| Formula | Space group | System | Method | Remark | Result |
|---|---|---|---|---|---|
| (10-10) face of AlN whose topmost Al atoms each carry one NH2 and whose topmost N atoms each carry one H | - | band of the twist of NH2 bonded to Al and Hf (mixed with the wag of NH2 bonded to Al and Hf; one mode per cell) at the reacting site before the step N-H* + N-Hf(NH2)3* → (N)2Hf(NH2)2* + NH3 (earlier: HfCl4 binds at N-H and loses Cl as HCl, then NH3 replaces the grafted group's Cl with NH2, releasing HCl (three times)), cell covering 0.9 square nanometres | rev-vdW-DF2 | not checked against measurements | out-of-plane IR intensity per cell 6.7 km/mol |
| hexagonal vanadium(III) nitride (VN) | P-6m2 | Ti diffusion by exchange with a vacancy, substituting for V, as a complex with a vacant V site | r2SCAN | not checked against measurements; activation energies built on it missed their lab check | barrier to migration parallel to the (001) plane 2.49 eV; upper bound on the migration barrier for three-dimensional diffusion 2.73 eV; maximum saddle-point energy of the dopant-moving jumps, with the lowest dopant–vacancy pair as zero 2.04 eV |
| amorphous Al2O3 on an amorphous InGa3Zn2O8 substrate | - | O atom (bonded to 2 Al at 1.77 to 1.78 Å and 1 Ga at 1.83 Å; 2.4 Å from the defect's centre; 0.2 Å into the amorphous Al2O3 from the interface) at an O vacancy (charge 0; 1.9 Å into the amorphous Al2O3 from the interface) in a stack | r²SCAN ΔSCF on HSE06 geometries | atoms' shifts narrowly missed their lab check; one small model of the interface | O 1s CLS vs. mean BE inside defect-free a-Al2O3 -0.04 eV |
| polar orthorhombic (Pca21) ZrO2 with Ca on 6.25% of the cation sites and Ta on 12.5% of the cation sites | - | stress-free, one quasi-random Zr26Ta4Ca2O64 cell | r2SCAN | - | mean static dielectric constant at fixed strain 28.6; static dielectric tensor component ε11 at fixed strain, with 1 along the long axis a 22.6; static relative permittivity εr along the b axis at constant strain 33.1; εcc(0) at fixed strain, c being the polar axis 30.0 |
| a-InGaZnO (In:Ga:Zn = 1:1:2) | - | O atom (neighbours Ga at 1.83 Å (which has 4 O), Zn at 1.91 Å (4 O), In at 2.31 Å (6 O); 2.6 Å from the defect) at interstitial H (charge -1; as H on metal; nearest metals Zn at 1.6 Å, Zn at 1.9 Å, Ga at 2.5 Å, Zn at 2.6 Å and Ga at 3.0 Å) | LAK on r²SCAN geometries | such values missed their lab check; a learned potential made the glass; usually not the lowest form at this charge | oxygen-17 quadrupolar coupling C_Q -4.96 MHz; asymmetry parameter η of the electric field gradient tensor 0.76 |
| CH2CHCC on the mixed aluminum/ruthenium-terminated RuAl (110) surface | - | - | optB88-vdW//rev-vdW-DF2 | the same calculation in rev-vdW-DF2 missed its lab check | formation energy relative to CH4(g) and H2(g) 4.33 eV |
| aqueous etch step in which H3PO4 breaks the Si-N bond of SiF2-NH in silicon nitride modeled as the ring cluster SiF2NH(SiH2NH) | - | associative attack at 1 molar etchant, with 3 more water molecules included explicitly | r²SCAN-D4/SMD//B3LYP-D4 | this method missed its lab check; ωB97M-V's Si-N barriers are far below those from measured etch rates | Gibbs free energy barrier at 25 °C (largest rise from the reactants or any preceding minimum) 36.8 kJ/mol; common logarithm of the transition-state theory (TST) rate per bond per second in 1 molar etchant at 25 °C 6.3 |
| Si/Ti-terminated C54-TiSi2(131) with one Si atom 0.5 Å below the surface replaced by Ru | - | a < b < c setting, Ru relaxes off-site | RPBE on rescaled rev-vdW-DF2 geometries | the same calculation in rev-vdW-DF2 missed its lab check on pure metals; a host atom moved far off its site | Ru_Si defect formation energy with chemical potentials from solid Ru and solid Si 0.24 eV; E_seg (vs. equivalent site 4.6 Å deep, negative when this site is preferred) -1.07 eV |